formula; space group; case; functional; net unpaired spin inside the atomic Voronoi polyhedron [electrons]
beta-Si3N4; P63/m; Mg on Si's site next to Ti on Si's site, charge -1, spin 1/2, about C1 symmetry, nucleus: Ti with 4 N at 1.77 to 1.91 Å, part of the defect, 4.59 Å from the atom with the most spin; DD-PBE0 on HSE06 geometries; -0.001